DFT results

crystal & space group & method & calculated minimum vertical band gap [eV] \\
\hline
FrLuSe₂ & R3̄m, no. 166 & hybrid DFT (HSE06) & 2.766 \\